Within DFT-r2SCAN, WPt (Pmma) is found to have a magnetic moment of 0.0 μB per atom.
Ti2Se2S (Immm) was studied in DFT-PBEsol, where its magnetic moment equals 0.0 μB per atom.
Sn3Sb2Te3 (P4/mmm) was studied in DFT-r2SCAN, where its magnetic moment equals 0.0 μB per atom.
ScZrS2 (R-3m) was studied in DFT-r2SCAN, where its magnetic moment equals 0.0 μB per atom.
Within r2SCAN+rVV10, Ca2CuAlC2 (Ibam) is found to have a magnetic moment of 0.0 μB per atom.
Within r2SCAN+U, LiMnIO6 (R3) is found to have a magnetic moment of 0.3 μB per atom.
Within r2SCAN+rVV10, YRuB2 (Pnma) is found to have a magnetic moment of 0.0 μB per atom.
Ca5Sb3H (I4/mcm) was studied in DFT-HSE06, where its magnetic moment equals 0.0 μB per atom.
Hg2SnF6 (P-1) was studied in r2SCAN+rVV10, where its magnetic moment equals 0.0 μB per atom.
Within DFT-HSE06, rhombohedral BaTiO3 (R3m) is found to have a magnetic moment of 0.0 μB per atom.
Li2Al (Cmcm) was studied in DFT-r2SCAN, where its magnetic moment equals 0.0 μB per atom.
Within r2SCAN+rVV10, PrPd2Hg4Tl3 (Amm2) (remark: 4f moments left out) is found to have a magnetic moment of 0.0 μB per atom.